Computed values

r²SCAN gives Au_i in wurtzite beryllia (remark: this charge state isn't settled) a Bader charge of the Au atom (defect charge -2) of -1.59 e, a Bader charge of the Au atom (defect charge -3) of -2.26 e and a Bader charge of the Au atom (defect charge -5) of -3.64 e.
r2SCAN+rVV10 gives interstitial Au in rock-salt PbSe in Fm-3m a Bader charge of the Au atom (defect charge +1) of -0.17 e.